First-principles data

- bare Ir(111), surface Ir atom (bonded to 9 Ir, and to O of the adsorbate; 0.1 Å above the adsorbate-free surface's top heavy atom; one of 5 alike) beside the adsorbed product of the step RuO4 → RuO3* + O*, coverage 0.98 per nm²: r2SCAN ΔSCF on r2SCAN+rVV10 geometries (remark: its lab check passed, but had no case like this; the product may have lower forms) BE(Ir 4f7/2) relative to the Fermi edge with single-line experimental calibration 60.62 eV, iridium 4f7/2 core-electron binding energy shift (ΔCEBE) from the same level in the substrate -0.19 eV, initial-state contribution to the Ir 4f7/2 core-level shift relative to the substrate peak -0.20 eV, Ir 4f7/2 XPS shift due to final-state effects, measured from the substrate's own peak 0.01 eV